DFT results

ordered In0.5Al0.5P0.875As0.125 (Pm) was studied in r²SCAN, where its calculated largest Eg near the Fermi energy equals 1.561 eV and its calculated energy gap between occupied and unoccupied states equals 1.561 eV.
Co4Ni4Cu5Ru (Pm) was studied in SevenNet-0 (machine-learned potential), where its shear sound speed (polycrystalline) equals 2.345 km/s and its Debye temperature from elastic constants equals 348.6 K.
An atomically thin sheet of ordered Hf0.25Zr0.25Ti0.5S2 (C2/m) (1-layer slab) was studied in r²SCAN, where its orientationally averaged effective hole mass (harmonic average) equals 0.215 mₑ.
Within r²SCAN, a neutral Sb-on-In antisite (next to 1 As and 3 Sb) in In2Al4AsSb5 (P1) (24-atom cell, from the pure elements) is found to have a formation enthalpy of 1.64 eV.
The (100) surface plane of CuHfSc (P4/nmm) (4.7 Å thick film) was studied in GGA-PBEsol, where its surface energy γ equals 1.86 J m⁻².
Substitutional Se on the Cd site in cadmium indate (I41/amd) (1 out of 4) was studied in DD-r²SCANH, where its calculated energy gap between occupied and unoccupied states equals 1.797 eV.
AuIr2La2 (P2/m) was studied in BLYP, where its mean density of states in a window of roughly ±0.4 eV centred on EF equals 0.618 states/eV per atom.
Within PET-OMAD-S (machine-learned potential), PdPtScZn (I-4m2) is found to have a ΔEf of -0.91 eV/atom.
An atomically thin sheet of ordered GaTe0.5Se0.5 (C2/m) (1-layer slab) was studied in rVV10, where its orientationally averaged effective hole mass (harmonic average) equals 2.109 mₑ.
Within HSE, Y2Sc2GaN5 (R3m) is found to have a calculated largest Eg near the Fermi energy of 1.350 eV and a calculated energy gap between occupied and unoccupied states of 1.350 eV.
Within r²SCAN, substitutional Pd on the Ni site (4-fold site) in As4Ca2CoNi3 (C222) (1 out of 9) is found to have a mean density of states in a window of roughly ±0.4 eV centred on EF of 0.463 states/eV per atom, a spin polarization P close to the Fermi level of -9.26 %, a total spin moment per cell of 5.446 μB and a maximum spin magnetic moment on a single atom of 1.579 μB.
A neutral Pt interstitial in BaPt2Al2 (P4/nmm) (30-atom cell, from the pure elements) was studied in r²SCAN+D3(BJ) (remark: doubtful: it includes the strain energy of another functional's geometry), where its formation enthalpy equals 0.19 eV.
Within GW (G₀W₀@PBEsol), the (010) surface plane of CaP4Sr2 (Fdd2) (4.3 Å thick film) is found to have a calculated lowest direct band-gap energy E_dir of 2.833 eV.
Within r²SCAN, Ge substituting for Si in A15 W3Si (Pm-3n) (12.5% Ge) is found to have a mean density of states in a window of roughly ±0.4 eV centred on EF of 0.415 states/eV per atom.
Within r²SCAN+rVV10, the (311) surface plane of L12 NbRh3 (4.6 Å thick film) is found to have a surface energy γ of 3.14 J m⁻².
Within r²SCAN, a (110)-cut slab of Mg3PdZn (thickness: approx. 9 Å, indexing: ordered cell, substitution: In for outermost Mg) is found to have a mean density of states in a window of roughly ±0.2 eV centred on EF of 0.346 states/eV per atom.